Calculated properties

According to r2SCAN meta-GGA, Ca2LuNbO6 in #14 has a net magnetic moment of 0.00 μB/atom.
According to r2SCAN meta-GGA, Sc8In7RhF48 in #148 has a net magnetic moment of 0.00 μB/atom.
At the r2SCAN+rVV10 level, SiS2 in #186 shows a net magnetic moment of 0.00 μB/atom.
At the r2SCAN+U level, Na2NiTiO4 in #10 shows a net magnetic moment of 0.00 μB/atom.
According to r2SCAN meta-GGA, Pd15MoSe32 in #2 (remark: the magnetic order is undecided) has a net magnetic moment of 0.06 μB/atom.
According to r2SCAN+rVV10, FeTa2S6 in Cm has a net magnetic moment of 0.00 μB/atom.
At the r2SCAN meta-GGA level, CdCrO4 in #88 shows a net magnetic moment of 0.00 μB/atom.
According to r2SCAN meta-GGA, Ca2LaGeN in #123 has a net magnetic moment of 0.00 μB/atom.
According to vdW-DF-cx, 1T-PdTe2 has a net magnetic moment of 0.00 μB/atom.
At the r2SCAN meta-GGA level, Hf2GeAs3 in P-4m2 shows a net magnetic moment of 0.00 μB/atom.
At the HSE06+D3 level, BaGa2SiS6 in #1 shows a net magnetic moment of 0.00 μB/atom.
At the r2SCAN meta-GGA level, LiCoGe in P4/nmm shows a net magnetic moment of 0.00 μB/atom.
According to r2SCAN+rVV10, Sc7Rh2Te2 in #44 has a net magnetic moment of 0.00 μB/atom.
At the r2SCAN+rVV10 level, CdZr(AsO4)2 in #119 shows a net magnetic moment of 0.00 μB/atom.
At the r2SCAN meta-GGA level, Ti5WC6 in #12 shows a net magnetic moment of 0.00 μB/atom.
At the r2SCAN meta-GGA level, NbCoRu in #194 shows a net magnetic moment of 0.00 μB/atom.